DFT results

Task: estimate the r2SCAN with HSE06 band edges result for a substitutional Cl impurity at the O site in Zr₃GeO₈ (I4̄2m, no. 121) (site 8i at 0.21 0.21 0.41) (remark: further charges may be stable).
Answer: trap level Et − Ev (+/0) 4.95 eV and trap depth Ec − Et (+/0) 0.78 eV

Task: estimate the DFT-HSE06 result for a substitutional Nb impurity at the Hf site in Hf₃O₃N₂ (Cm, no. 8) (site 2a at 0.05 0 0.68).
Answer: trap level Et − Ev (+/0) 3.00 eV, trap depth Ec − Et (+/0) 1.43 eV, trap level Et − Ev (0/-) 3.43 eV, trap depth Ec − Et (0/-) 1.00 eV, trap level Et − Ev (-/3-) 4.18 eV and trap depth Ec − Et (-/3-) 0.25 eV

Q: What does r2SCAN+rVV10 with HSE06 band edges give for a Te-on-Sb antisite in ScSbTe₃ (Pnma, no. 62)?
A: The trap level Et − Ev (+/0) is 0.54 eV, the trap depth Ec − Et (+/0) is 0.62 eV, the trap level Et − Ev (0/-) is 0.62 eV and the trap depth Ec − Et (0/-) is 0.53 eV.

Task: estimate the DFT-HSE06 result for a pair made of a substitutional Sc impurity at the Hf site and a substitutional Y impurity at the Hf site in ferroelectric orthorhombic HfO₂ (remark: the host may rearrange around Sc_Hf–Y_Hf(+1); a lower state of Sc_Hf–Y_Hf(+1) may be missing; the host may rearrange around Sc_Hf–Y_Hf(0)).
Answer: trap level Et − Ev (+/0) 0.60 eV and trap depth Ec − Et (+/0) 5.48 eV

Q: What does DFT-HSE06 give for Tb vacancy in KTbS2 (R-3m) (remark: 4f levels left out)?
A: The trap level Et − Ev (-/3-) is 1.50 eV and the trap depth Ec − Et (-/3-) is 1.70 eV.

Q: What does r2SCAN with HSE06 band edges give for a substitutional P impurity at the C site in Sc₄C₃ (I4̄3d, no. 220) (remark: further charges may be stable)?
A: The trap level Et − Ev (+/0) is 1.01 eV and the trap depth Ec − Et (+/0) is 0.00 eV.

Task: estimate the r2SCAN+rVV10 with HSE06 band edges result for a substitutional Ni impurity at the Mg site in Al₂Mg₂S₅ (P3̄m1, no. 164).
Answer: trap level Et − Ev (2+/+) 0.35 eV, trap depth Ec − Et (2+/+) 2.59 eV, trap level Et − Ev (+/0) 0.59 eV, trap depth Ec − Et (+/0) 2.35 eV, trap level Et − Ev (0/-) 2.88 eV and trap depth Ec − Et (0/-) 0.06 eV

Task: estimate the DFT-HSE06 result for a substitutional Al impurity at the Si site in SiAs₄Se₈ (F4̄3m, no. 216).
Answer: trap level Et − Ev (0/-) 0.01 eV and trap depth Ec − Et (0/-) 1.02 eV

Q: What does r2SCAN with HSE06 band edges give for a substitutional Sb impurity at the Te site in MgTe₂O₅ (Pbcn, no. 60) (remark: further charges may be stable)?
A: The trap level Et − Ev (0/-) is 0.82 eV and the trap depth Ec − Et (0/-) is 2.54 eV.

Q: What does DFT-HSE06 give for a substitutional Pd impurity at the Zr site in t-ZrO₂?
A: The trap level Et − Ev (4+/3+) is 0.57 eV, the trap depth Ec − Et (4+/3+) is 5.14 eV, the trap level Et − Ev (0/2-) is 2.47 eV, the trap depth Ec − Et (0/2-) is 3.25 eV, the trap level Et − Ev (2-/3-) is 3.82 eV and the trap depth Ec − Et (2-/3-) is 1.89 eV.

Q: What does r2SCAN with HSE06 band edges give for a substitutional Sb impurity at the Ge site in stannite-type ZnCu₂GeSe₄?
A: The trap level Et − Ev (+/0) is 0.50 eV and the trap depth Ec − Et (+/0) is 0.30 eV.

Q: What does DFT-HSE06 give for a substitutional Cl impurity at the O site in ZrBaO₃ (R3̄c, no. 167) (remark: further charges may be stable)?
A: The trap level Et − Ev (+/0) is 4.70 eV and the trap depth Ec − Et (+/0) is 0.00 eV.

Q: What does DFT-HSE06 give for interstitial P in Ca3AlP3 (Pnma) (remark: further charges may be stable)?
A: The trap level Et − Ev (3+/2+) is 0.32 eV, the trap depth Ec − Et (3+/2+) is 1.24 eV, the trap level Et − Ev (2+/+) is 0.35 eV, the trap depth Ec − Et (2+/+) is 1.21 eV, the trap level Et − Ev (+/0) is 0.82 eV and the trap depth Ec − Et (+/0) is 0.74 eV.

Q: What does DFT-HSE06 give for a Zn-site vacancy in KZn₂BO₃Cl₂ (R32, no. 155) (remark: further charges may be stable)?
A: The trap level Et − Ev (0/2-) is 2.20 eV and the trap depth Ec − Et (0/2-) is 3.39 eV.

Q: What does r2SCAN with HSE06 band edges give for K on Ba's site in Na2Ba2UO2S4 (P-1) (remark: further charges may be stable)?
A: The trap level Et − Ev (0/-) is 0.72 eV and the trap depth Ec − Et (0/-) is 1.84 eV.

Q: What does r2SCAN with HSE06 band edges give for B on Y's site in cubic Y2O3 (Ia-3) (site 8a at 0 0 0) (remark: further charges may be stable)?
A: The trap level Et − Ev (+/0) is 1.38 eV and the trap depth Ec − Et (+/0) is 4.28 eV.